First-principles data

At the HSE06 hybrid DFT level, Cl on the C site paired with vanadium on the Si site in 4H-silicon carbide (4H polytype, charge 0, spin 1, on the quasi-cubic site of C and the quasi-cubic site of Si, about Cs symmetry, nucleus: Si with 4 C at 1.84 to 1.90 Å, 3.17 Å from the atom with the most spin, mean of 2 alike) (remark: the isotropic part lacks core polarization) shows a principal ²⁹Si hyperfine value (smallest in size) of -5.49 MHz, a principal ²⁹Si hyperfine value (middle in size) of -6.02 MHz and a principal ²⁹Si hyperfine value (largest in size) of -7.56 MHz.
At the PBEsol ΔSCF on r²SCAN+rVV10 geometries level, a Cl atom (bonded to Ti of the surface; one of 2 alike) of intact adsorbed GaCl3 on bare TiN(100) (coverage 0.86 per nm²) (remark: its lab check passed, but had no case like this; partly dissociated, with a bond stretched by over 18%; at best metastable, as a reacted form is lower) shows a core-level Cl 2p3/2 binding energy (from the Fermi level, calibrated to one measured line) of 198.15 eV.
According to r²SCAN-D4/SMD//B3LYP-D4, the aqueous cleavage of the Ge-Si bond of Ge(SiH3)3-SiH3 (a cluster model of SiGe) by HF with H3O⁺ (3 further explicit waters, etchant at 1 mol/L, its parts already together, direct path with no adduct) (remark: this method missed its lab check) has a Gibbs energy of the reactant complex relative to the separated reactants (25 °C) of 34.2 kJ/mol, a Gibbs energy of the transition state relative to the separated reactants (Ge-F forms, Ge-Si breaks and 3 H transfers, 25 °C) of 194.0 kJ/mol and a Gibbs energy of the product complex relative to the separated reactants (25 °C) of 45.7 kJ/mol.
According to HSE06 hybrid DFT, N on O's site next to interstitial Ga in beta-Ga2O3 (C2/m) (charge +1, spin 1/2, on the O site with 3 Ga at a mean 1.87 Å, about Cs symmetry, nucleus: N with 4 Ga at 1.87 to 1.98 Å, part of the defect, 1.96 Å from the atom with the most spin) (remark: this charge is never the stable one) has an isotropic ¹⁴N hyperfine coupling a of -0.67 MHz, an axial ¹⁴N hyperfine coupling b (A∥ = a + 2b) of 0.11 MHz, a quadrupole coupling eQVzz/h of ¹⁴N of -1.29 MHz, a field-gradient asymmetry η of 0.00, a net spin on the atom (in its Voronoi cell) of -0.002 electrons and a net p spin on the atom (in its PAW sphere) of -0.002 electrons.